Computed values

compound & space group & case & method & remark & E_form [eV] \\
\hline
trigonal Pt₂S₂SeTe & P3m1 & neutral S-on-Pt antisite defect (next to 3 S and 3 Se), 24 atoms per supercell, pure elements as reference & r2SCAN+rVV10 & doubtful: it includes the strain energy of another functional's geometry & 2.38 \\
orthorhombic AlGa₃P₄ & Pmm2 & neutral P-on-Ga antisite defect (site 2 of 2), 32 atoms per supercell, pure elements as reference & revPBE & doubtful: it includes the strain energy of another functional's geometry & 2.76 \\